DFT results

We ran DD-r2SCANH on Ag3HfF7 (Cm) and found that its theoretical band gap E_g is 5.08 eV.